Simulation summary

| crystal | system | theory | remark | result |
|---|---|---|---|---|
| gaseous ZrCl2I | name: dichloroiodozirconium | binary-encounter-Bethe (BEB) theory on G0W0 levels//ωB97X-D3(BJ) | not checked against measurements | total electron impact ionisation cross-section at 10 eV 0.221 Å²; total electron impact ionisation cross-section at 12 eV 1.10 Å²; total electron impact ionisation cross-section at 15 eV 3.99 Å²; total electron impact ionisation cross-section at 20 eV 8.30 Å²; total electron impact ionisation cross-section at 30 eV 13.3 Å²; total electron impact ionisation cross-section at 50 eV 16.6 Å² |
| gaseous Cu(OH)(dmap) | name: (1-dimethylamino-2-propoxo)(hydroxo)copper | binary-encounter-Bethe (BEB) theory on G0W0 levels//ωB97X-D3(BJ) | not checked against measurements | total electron impact ionisation cross-section at 10 eV 0.171 Å²; total electron impact ionisation cross-section at 12 eV 0.851 Å²; total electron impact ionisation cross-section at 15 eV 2.56 Å²; total electron impact ionisation cross-section at 20 eV 6.66 Å²; total electron impact ionisation cross-section at 30 eV 13.3 Å²; total electron impact ionisation cross-section at 50 eV 19.9 Å² |
| gaseous MoBr5 | name: molybdenum pentabromide | binary-encounter-Bethe (BEB) theory on G0W0 levels//ωB97X-D3(BJ) | not checked against measurements | total electron impact ionisation cross-section at 10 eV 0.158 Å²; total electron impact ionisation cross-section at 12 eV 1.86 Å²; total electron impact ionisation cross-section at 15 eV 6.51 Å²; total electron impact ionisation cross-section at 20 eV 13.5 Å²; total electron impact ionisation cross-section at 30 eV 21.5 Å²; total electron impact ionisation cross-section at 50 eV 26.6 Å² |
| gaseous MoMeCl2 | name: dichloro(methyl)molybdenum | binary-encounter-Bethe (BEB) theory on G0W0 levels//ωB97X-D3(BJ) | not checked against measurements | total electron impact ionisation cross-section at 10 eV 0.187 Å²; total electron impact ionisation cross-section at 12 eV 0.708 Å²; total electron impact ionisation cross-section at 15 eV 2.89 Å²; total electron impact ionisation cross-section at 20 eV 6.78 Å²; total electron impact ionisation cross-section at 30 eV 11.6 Å²; total electron impact ionisation cross-section at 50 eV 15.2 Å² |
| gaseous ZnCl(dmae) | name: chloro(2-dimethylaminoethoxo)zinc | binary-encounter-Bethe (BEB) theory on G0W0 levels//ωB97X-D3(BJ) | not checked against measurements | total electron impact ionisation cross-section at 10 eV 0.0590 Å²; total electron impact ionisation cross-section at 12 eV 0.765 Å²; total electron impact ionisation cross-section at 15 eV 2.65 Å²; total electron impact ionisation cross-section at 20 eV 6.73 Å²; total electron impact ionisation cross-section at 30 eV 13.0 Å²; total electron impact ionisation cross-section at 50 eV 18.8 Å² |
| gaseous GaH | name: gallium monohydride | binary-encounter-Bethe (BEB) theory on G0W0 levels//ωB97X-D3(BJ) | not checked against measurements | total electron impact ionisation cross-section at 10 eV 0.440 Å²; total electron impact ionisation cross-section at 12 eV 0.956 Å²; total electron impact ionisation cross-section at 15 eV 1.67 Å²; total electron impact ionisation cross-section at 20 eV 2.70 Å²; total electron impact ionisation cross-section at 30 eV 3.74 Å²; total electron impact ionisation cross-section at 50 eV 4.37 Å² |
| gaseous PtBr2(CO) | name: dibromo(carbonyl)platinum | binary-encounter-Bethe (BEB) theory on G0W0 levels//ωB97X-D3(BJ) | not checked against measurements | total electron impact ionisation cross-section at 10 eV 0.0895 Å²; total electron impact ionisation cross-section at 12 eV 1.11 Å²; total electron impact ionisation cross-section at 15 eV 3.68 Å²; total electron impact ionisation cross-section at 20 eV 7.60 Å²; total electron impact ionisation cross-section at 30 eV 12.8 Å²; total electron impact ionisation cross-section at 50 eV 16.7 Å² |
| gaseous Sb4 | name: tetraantimony | binary-encounter-Bethe (BEB) theory on G0W0 levels//ωB97X-D3(BJ) | not checked against measurements | total electron impact ionisation cross-section at 10 eV 2.65 Å²; total electron impact ionisation cross-section at 12 eV 6.33 Å²; total electron impact ionisation cross-section at 15 eV 10.6 Å²; total electron impact ionisation cross-section at 20 eV 16.1 Å²; total electron impact ionisation cross-section at 30 eV 21.2 Å²; total electron impact ionisation cross-section at 50 eV 22.4 Å² |
| gaseous GeF(NH2)2 | name: diamidofluorogermanium | binary-encounter-Bethe (BEB) theory on G0W0 levels//ωB97X-D3(BJ) | not checked against measurements | total electron impact ionisation cross-section at 10 eV 0.105 Å²; total electron impact ionisation cross-section at 12 eV 0.493 Å²; total electron impact ionisation cross-section at 15 eV 1.38 Å²; total electron impact ionisation cross-section at 20 eV 3.35 Å²; total electron impact ionisation cross-section at 30 eV 6.39 Å²; total electron impact ionisation cross-section at 50 eV 9.09 Å² |
| gaseous Cu(acac) | name: (acetylacetonato)copper | binary-encounter-Bethe (BEB) theory on Hartree-Fock orbitals with an ωB97M-V threshold | not checked against measurements; its ionization threshold is unsure | total electron impact ionisation cross-section at 10 eV 0.331 Å² |
| gaseous imidazole | - | binary-encounter-Bethe (BEB) theory on G0W0 levels//ωB97X-D3(BJ) | not checked against measurements | total electron impact ionisation cross-section at 10 eV 0.166 Å²; total electron impact ionisation cross-section at 12 eV 0.798 Å²; total electron impact ionisation cross-section at 15 eV 1.83 Å²; total electron impact ionisation cross-section at 20 eV 3.98 Å²; total electron impact ionisation cross-section at 30 eV 7.35 Å²; total electron impact ionisation cross-section at 50 eV 10.3 Å² |
| gaseous Ta(NtBu)(NH2)3 | name: triamido(tert-butylimido)tantalum | binary-encounter-Bethe (BEB) theory on G0W0 levels//ωB97X-D3(BJ) | not checked against measurements | total electron impact ionisation cross-section at 10 eV 0.585 Å²; total electron impact ionisation cross-section at 12 eV 2.02 Å²; total electron impact ionisation cross-section at 15 eV 5.32 Å²; total electron impact ionisation cross-section at 20 eV 11.8 Å²; total electron impact ionisation cross-section at 30 eV 20.5 Å²; total electron impact ionisation cross-section at 50 eV 27.4 Å² |
| gaseous WCl5(NiPr2) | name: pentachloro(diisopropylamido)tungsten | binary-encounter-Bethe (BEB) theory on G0W0 levels//ωB97X-D3(BJ) | not checked against measurements | total electron impact ionisation cross-section at 10 eV 0.0264 Å²; total electron impact ionisation cross-section at 12 eV 1.31 Å²; total electron impact ionisation cross-section at 15 eV 6.10 Å²; total electron impact ionisation cross-section at 20 eV 16.1 Å²; total electron impact ionisation cross-section at 30 eV 29.8 Å²; total electron impact ionisation cross-section at 50 eV 40.4 Å² |
| gaseous ZnMe(dmae) | name: (2-dimethylaminoethoxo)(methyl)zinc | binary-encounter-Bethe (BEB) theory on Hartree-Fock orbitals with an ωB97M-V threshold | not checked against measurements | total electron impact ionisation cross-section at 10 eV 0.165 Å² |
| gaseous tmeda | name: tetramethylethylenediamine | binary-encounter-Bethe (BEB) theory on G0W0 levels//ωB97X-D3(BJ) | not checked against measurements | total electron impact ionisation cross-section at 10 eV 0.504 Å²; total electron impact ionisation cross-section at 12 eV 1.14 Å²; total electron impact ionisation cross-section at 15 eV 3.15 Å²; total electron impact ionisation cross-section at 20 eV 8.12 Å²; total electron impact ionisation cross-section at 30 eV 15.6 Å²; total electron impact ionisation cross-section at 50 eV 21.8 Å² |
| gaseous AlCl2 | name: aluminium dichloride | binary-encounter-Bethe (BEB) theory on G0W0 levels//ωB97X-D3(BJ) | not checked against measurements | total electron impact ionisation cross-section at 10 eV 0.114 Å²; total electron impact ionisation cross-section at 12 eV 0.369 Å²; total electron impact ionisation cross-section at 15 eV 1.78 Å²; total electron impact ionisation cross-section at 20 eV 4.41 Å²; total electron impact ionisation cross-section at 30 eV 7.57 Å²; total electron impact ionisation cross-section at 50 eV 9.73 Å² |
| gaseous SnCl3(NEt2) | name: trichloro(diethylamido)tin | binary-encounter-Bethe (BEB) theory on G0W0 levels//ωB97X-D3(BJ) | not checked against measurements | total electron impact ionisation cross-section at 10 eV 0.113 Å²; total electron impact ionisation cross-section at 12 eV 0.473 Å²; total electron impact ionisation cross-section at 15 eV 3.47 Å²; total electron impact ionisation cross-section at 20 eV 9.92 Å²; total electron impact ionisation cross-section at 30 eV 19.0 Å²; total electron impact ionisation cross-section at 50 eV 26.1 Å² |
| gaseous FeMe2 | name: dimethyliron | binary-encounter-Bethe (BEB) theory on G0W0 levels//ωB97X-D3(BJ) | not checked against measurements | total electron impact ionisation cross-section at 10 eV 0.165 Å²; total electron impact ionisation cross-section at 12 eV 0.661 Å²; total electron impact ionisation cross-section at 15 eV 1.92 Å²; total electron impact ionisation cross-section at 20 eV 4.27 Å²; total electron impact ionisation cross-section at 30 eV 7.44 Å²; total electron impact ionisation cross-section at 50 eV 9.94 Å² |
| gaseous Mo(NtBu)2(NH2)2 | name: diamidobis(tert-butylimido)molybdenum | binary-encounter-Bethe (BEB) theory on G0W0 levels//ωB97X-D3(BJ) | not checked against measurements | total electron impact ionisation cross-section at 10 eV 0.767 Å²; total electron impact ionisation cross-section at 12 eV 2.33 Å²; total electron impact ionisation cross-section at 15 eV 6.60 Å²; total electron impact ionisation cross-section at 20 eV 15.6 Å²; total electron impact ionisation cross-section at 30 eV 28.1 Å²; total electron impact ionisation cross-section at 50 eV 38.1 Å² |
| gaseous Ru(dmbd)(CO)3 | name: tricarbonyl(2,3-dimethylbutadiene)ruthenium | binary-encounter-Bethe (BEB) theory on G0W0 levels//ωB97X-D3(BJ) | not checked against measurements | total electron impact ionisation cross-section at 10 eV 0.680 Å²; total electron impact ionisation cross-section at 12 eV 2.06 Å²; total electron impact ionisation cross-section at 15 eV 4.59 Å²; total electron impact ionisation cross-section at 20 eV 11.0 Å²; total electron impact ionisation cross-section at 30 eV 20.8 Å²; total electron impact ionisation cross-section at 50 eV 29.0 Å² |
| gaseous SeCl(NEtMe) | name: chloro(ethylmethylamido)selenium | binary-encounter-Bethe (BEB) theory on G0W0 levels//ωB97X-D3(BJ) | not checked against measurements | total electron impact ionisation cross-section at 10 eV 0.333 Å²; total electron impact ionisation cross-section at 12 eV 1.14 Å²; total electron impact ionisation cross-section at 15 eV 3.34 Å²; total electron impact ionisation cross-section at 20 eV 7.69 Å²; total electron impact ionisation cross-section at 30 eV 13.8 Å²; total electron impact ionisation cross-section at 50 eV 18.4 Å² |
| gaseous ScMe3 | name: trimethylscandium | binary-encounter-Bethe (BEB) theory on G0W0 levels//ωB97X-D3(BJ) | not checked against measurements | total electron impact ionisation cross-section at 10 eV 0.296 Å²; total electron impact ionisation cross-section at 12 eV 1.20 Å²; total electron impact ionisation cross-section at 15 eV 3.17 Å²; total electron impact ionisation cross-section at 20 eV 6.70 Å²; total electron impact ionisation cross-section at 30 eV 11.3 Å²; total electron impact ionisation cross-section at 50 eV 14.5 Å² |
| gaseous SbMe2(NHtBu) | name: (tert-butylamido)dimethylantimony | binary-encounter-Bethe (BEB) theory on Hartree-Fock orbitals with an ωB97M-V threshold | not checked against measurements | total electron impact ionisation cross-section at 10 eV 0.641 Å²; total electron impact ionisation cross-section at 12 eV 1.56 Å²; total electron impact ionisation cross-section at 15 eV 3.62 Å²; total electron impact ionisation cross-section at 20 eV 8.86 Å²; total electron impact ionisation cross-section at 30 eV 16.4 Å²; total electron impact ionisation cross-section at 50 eV 22.4 Å² |
| gaseous AsH(iPr) | name: hydrido(isopropyl)arsenic | binary-encounter-Bethe (BEB) theory on G0W0 levels//ωB97X-D3(BJ) | not checked against measurements | total electron impact ionisation cross-section at 10 eV 0.267 Å²; total electron impact ionisation cross-section at 12 eV 0.955 Å²; total electron impact ionisation cross-section at 15 eV 2.59 Å²; total electron impact ionisation cross-section at 20 eV 5.78 Å²; total electron impact ionisation cross-section at 30 eV 10.2 Å²; total electron impact ionisation cross-section at 50 eV 13.3 Å² |